{"compound": "C2H5(ads) on clean Cu(111)", "system": "not dissociated, surface concentration 1.14E14 cm-2", "method": "r²SCAN+rVV10", "deformation energy of the surface [eV]": 0.06, "deformation energy of the adsorbate [eV]": 0.53, "interaction energy of the deformed adsorbate and surface [eV]": -1.98, "nonlocal dispersion term of the adsorption energy [eV]": -0.27}
{"compound": "surface-bound CH3C(CH2)CH2 on silicon-terminated tetragonal WSi2(112)", "method": "rev-vdW-DF2", "net Bader charge on the adsorbate [e]": -1.62, "work function change on adsorption (one adsorbate per 1.24 nm²) [eV]": -0.41, "highest harmonic wavenumber of the adsorbate [cm-1]": 3001}
{"compound": "YCuIn", "space_group": "P-62m", "system": "r2SCAN structure", "method": "HSE06 + Boltzmann transport with a constant mean free path", "remark": "not checked against measurements", "transverse orbital magnetoresistance Δρ/ρ (averaged over three axes, with field times mean free path at 100 T nm) [%]": 1.3, "transverse orbital magnetoresistance Δρ/ρ (averaged over three axes, with field times mean free path at 1000 T nm) [%]": 36, "longitudinal orbital magnetoresistance Δρ/ρ (averaged over three axes, with field times mean free path at 100 T nm) [%]": 0.67, "longitudinal orbital magnetoresistance Δρ/ρ (averaged over three axes, with field times mean free path at 1000 T nm) [%]": 15}
{"compound": "orthorhombic PtSi(111)", "space_group": "Pnma, #62", "system": "outer planes as cut: Pt/Pt/Si/Pt at depths of 0.0/0.3/1.1/1.4 Å, axes: 5.7 × 3.6 × 6.0 Å", "method": "r²SCAN+rVV10//rev-vdW-DF2", "remark": "not checked against measurements", "work function [eV]": 4.99, "experimental value": "PtSi (Pnma): work function = 5.4 eV (approximate mid-value of reported values)"}
{"compound": "α-cristobalite SiO2(101) with 4.9 single silanols per nm²", "system": "band of the Si-O stretch of OH bonded to Hf and Si (mixed with the motion of the slab's own bonds; one mode per cell) at the reacting site after the step O-HfCl3* + N2H4 → O-HfCl2(NHNH2)* + HCl (earlier: HfCl4 binds at O-H and loses Cl as HCl), 1.6 nm² cell", "method": "rev-vdW-DF2", "remark": "not checked against measurements; the product may have lower forms", "infrared intensity (per cell, field normal to the surface) [km/mol]": 55}
{"compound": "amorphous phase of In-Ga-Zn-O with 5:1:3 cation stoichiometry", "system": "O atom (bonded to 4 In at 2.16 to 2.35 Å), pristine structure from quench run 1", "method": "LAK on r²SCAN geometries", "remark": "such values missed their lab check; a learned potential made the glass", "quadrupole coupling C_Q of ¹⁷O [MHz]": -2.21}
{"compound": "amorphous HfO2 with no terminating surface groups", "system": "(dimethylamino)trimethylsilane adsorbed, 1.19 nm² supercell", "method": "transition-state theory on r²SCAN+rVV10", "remark": "one patch of a glass that a learned potential made", "Arrhenius activation energy of molecular desorption (250 °C) [eV]": 1.66, "log10 of the prefactor of molecular desorption in s⁻¹ (250 °C)": 19.0, "log10 of the rate constant of molecular desorption in s⁻¹ (150 °C)": -0.8, "log10 of the rate constant of molecular desorption in s⁻¹ (250 °C)": 3.0, "log10 of the rate constant of molecular desorption in s⁻¹ (350 °C)": 5.6, "log10 of the rate constant of molecular desorption in s⁻¹ (450 °C)": 7.4}
{"compound": "amorphous phase of In-Ga-Zn-O with 1:3:6 cation stoichiometry", "system": "Zn atom (bonded to 4 O at 1.91 to 2.15 Å), pristine structure from quench run 2", "method": "r2SCAN meta-GGA", "remark": "such values missed their lab check; a learned potential made the glass", "quadrupole coupling C_Q of ⁶⁷Zn [MHz]": 48.5, "field-gradient asymmetry η": 0.48}
{"compound": "wurtzite GaN with Zn on 8.33% of the cation sites and Ta on 4.17% of the cation sites", "system": "stress-free, one quasi-random Ga42Zn4Ta2N48 cell", "method": "DFT-LDA", "remark": "not checked against measurements", "electromechanical coupling kt² [%]": 2.1}
{"compound": "ZrO2, tetragonal, S.G. P42/nmc, 12.5% of cation sites occupied by Ce", "system": "fully relaxed, single Zr28Ce4O64 SQS", "method": "DFT (PBEsol)", "shortest edge of the pseudocubic cell [Å]": 5.111, "middle edge of the pseudocubic cell [Å]": 5.115, "longest edge of the pseudocubic cell [Å]": 5.201}
{"compound": "gas-phase conversion of Pt(CH2CHCH2)2 to Pt(CH2CHCH2)Cl via protonolysis by HCl with release of CH3CHCH2", "method": "r²SCAN-D4//ωB97X-D3(BJ)", "remark": "the same calculation in ωB97M-V missed its lab check on transition metals' reaction enthalpies", "reaction enthalpy at 298 K [kJ/mol]": -23.0}
{"compound": "two-atom system of uncharged Na and Cr in free space", "system": "lowest potential curve found, separated-atom asymptote set to zero", "method": "scalar-relativistic r²SCAN", "remark": "not checked against measurements", "interaction energy (0.45 Å apart) [eV]": 770.6, "interaction energy (0.5 Å apart) [eV]": 557.0, "interaction energy (0.6 Å apart) [eV]": 313.8, "interaction energy (0.7 Å apart) [eV]": 194.6, "interaction energy (0.8 Å apart) [eV]": 129.3, "interaction energy (0.9 Å apart) [eV]": 86.76}
{"compound": "CpH adsorbed on Si-terminated NbSi2(10-12)", "method": "optB88-vdW//rev-vdW-DF2", "remark": "the same calculation in rev-vdW-DF2 missed its lab check", "adsorption energy (negative if bound) [eV]": -1.34, "formation energy (against CH4(g) and H2(g)) [eV]": 4.63}
{"compound": "elementary step *AlI + *H → *Al + *HI over Mo(111)", "method": "harmonic transition-state theory on r²SCAN+rVV10//rev-vdW-DF2", "remark": "the same calculation in rev-vdW-DF2 missed its lab check on barriers; only an estimate, as no saddle converged", "log10 of the forward rate constant in s⁻¹ (200 °C, per site at unit coverages)": -11.1, "log10 of the forward rate constant in s⁻¹ (300 °C, per site at unit coverages)": -6.8, "log10 of the forward rate constant in s⁻¹ (400 °C, per site at unit coverages)": -3.8, "log10 of the backward rate constant in s⁻¹ (300 °C, per site at unit coverages)": 9.1}
{"compound": "NMe3 adsorbed on amorphous Si3N4 with 4.3 NH2 and 4.3 NH per nm²", "system": "not dissociated, surface concentration 0.86E14 cm-2", "method": "HSE06-D3//r²SCAN+rVV10", "remark": "not checked against measurements; one small patch, and a learned potential made the glass; the surface is metastable, as it has a lower form", "adsorption energy (negative if bound) [eV]": -0.57}
{"compound": "amorphous In-Ga oxide (In:Ga = 3:1)", "system": "O atom (bonded to 3 In and 1 Ga; 2.94 Å from the defect) at interstitial H (charge +1; as a hydroxyl; nearest metals In at 2.6 Å, In at 2.7 Å, In at 2.8 Å, In at 2.9 Å and In at 3.0 Å)", "method": "r2SCAN meta-GGA", "remark": "such values missed their lab check; a learned potential made the glass; includes a lasting rearrangement of the glass", "quadrupole coupling C_Q of ¹⁷O [MHz]": 2.46, "field-gradient asymmetry η": 0.40}
{"compound": "diamond cubic Si", "space_group": "Fd-3m, #227", "system": "Y_Si defect, charge state 0, total spin 1/2, approximate point group C1", "method": "r²SCAN on HSE06 geometries", "remark": "sensitive to the k-mesh", "net spin on all the Si atoms [electrons]": 0.95, "net spin on all the Y atoms [electrons]": 0.05}
{"compound": "an SnS-type monolayer of GeSe", "system": "at -2% strain along the zigzag axis with the other axis held, in a form with no polar shift, on the polar form's lattice", "method": "r²SCAN+rVV10", "remark": "not checked against measurements; the gap closes away from the polar form, so it's sensitive to the k-mesh", "energy relative to the polar form [meV per 4-atom cell]": 560.25}
{"compound": "amorphous phase of In-Ga-Zn-O with 1:2:1 cation stoichiometry", "system": "Zn atom (bonded to 5 O; 3.66 Å from the defect) at an O vacancy holding one H (charge -1; as H on metal; the missing O was bonded to 2 In and 1 Ga; nearest metals Ga at 1.6 Å, In at 1.9 Å, In at 2.3 Å, In at 3.2 Å and Zn at 3.3 Å)", "method": "r2SCAN meta-GGA", "remark": "such values missed their lab check; a learned potential made the glass; metals trap two of the electrons, and in HSE06 such forms are almost never as stable as charge +1", "quadrupole coupling C_Q of ⁶⁷Zn [MHz]": -25.9, "field-gradient asymmetry η": 0.25}
{"compound": "polar AbA BcB configuration of parallel bilayer WS2", "system": "out-of-plane pressure of 2 GPa, stacking labeled bottom to top, anions in uppercase", "method": "rev-vdW-DF2", "remark": "not checked against measurements", "electrostatic potential step (vacuum above minus below) [mV]": -90.2, "interlayer shear mode of rigid layers [cm-1]": 23.1, "interlayer breathing mode of rigid layers [cm-1]": 39.7, "splitting of the top two valence bands at K [meV]": 104, "mean electrostatic potential at the upper layer's atoms minus the lower's [mV]": -88.8}
{"compound": "amorphous Ga-Zn oxide (Ga:Zn = 2:1)", "system": "Ga atom (neighbours O at 1.82, 1.84 and 1.88 Å; nearest metal Ga at 2.80 Å; 1.48 Å from the defect) at an O vacancy (charge +1; the missing O was bonded to 3 Ga; nearest metals Ga at 1.5 Å, Ga at 2.0 Å, Ga at 2.9 Å, Zn at 3.4 Å and Ga at 3.5 Å)", "method": "r2SCAN meta-GGA", "remark": "not checked against measurements; a learned potential made the glass; this method's Ga and In couplings were 30 to 70% too small in two measured radicals; the isotropic part lacks core polarization; this form is never the stable one in HSE06", "isotropic ⁶⁹Ga hyperfine coupling [MHz]": 945, "principal ⁶⁹Ga hyperfine value (smallest in size) [MHz]": 887, "principal ⁶⁹Ga hyperfine value (middle in size) [MHz]": 892, "principal ⁶⁹Ga hyperfine value (largest in size) [MHz]": 1056}
{"compound": "amorphous In-Zn oxide (In:Zn = 1:2)", "system": "In atom (neighbours O at 2.03, 2.13, 2.17, 2.22 and 2.35 Å; nearest metal Zn at 2.85 Å; 4.92 Å from the defect) at an O vacancy (charge +1; the missing O was bonded to 2 In and 2 Zn; nearest metals In at 2.0 Å, Zn at 2.1 Å, In at 2.2 Å, Zn at 2.9 Å and Zn at 3.5 Å)", "method": "LAK on r²SCAN geometries", "remark": "not checked against measurements; a learned potential made the glass; it may ionize in a larger cell; the isotropic part lacks core polarization; this form is never the stable one in HSE06", "isotropic ¹¹⁵In hyperfine coupling [MHz]": 86.0, "principal ¹¹⁵In hyperfine value (smallest in size) [MHz]": 84.0, "principal ¹¹⁵In hyperfine value (middle in size) [MHz]": 84.0, "principal ¹¹⁵In hyperfine value (largest in size) [MHz]": 89.0}
{"compound": "bare W(110)", "system": "reaction [C2H5O]* + Mo(CO)6 → [C2H5O]Mo(CO)5* + CO at a full inhibitor layer of ethanol (bound by EtOH → C2H5O* + ½ H2; 6.7 per nm²), less one molecule per cell,, 1.48 nm² cell, gas at 10 Pa", "method": "transition-state theory on r²SCAN+rVV10", "remark": "not checked against measurements; from a constrained structure, not a true saddle; the reference layer relaxed to a lower form; with estimated vibrations", "log10 of the prefactor of the reaction from the adsorbed state in s⁻¹ (250 °C)": 10.0, "log10 of the rate constant of the reaction from the adsorbed state in s⁻¹ (250 °C)": -24.9}
{"compound": "reaction AlH2(Cp)* → AlH(Cp)* + H* on Al/Ni-terminated NiAl(110)", "method": "harmonic transition-state theory on optB88-vdW//rev-vdW-DF2", "remark": "the same calculation in rev-vdW-DF2 missed its lab check on barriers; no saddle, as the path falls straight to the products", "log10 of the forward rate constant in s⁻¹ (200 °C)": 11.5, "log10 of the forward rate constant in s⁻¹ (300 °C)": 11.6, "log10 of the forward rate constant in s⁻¹ (400 °C)": 11.6, "log10 of the backward rate constant in s⁻¹ (300 °C, per site at unit coverages)": 10.8, "log10 of the reaction probability per collision from the gas (300 °C)": 0.0}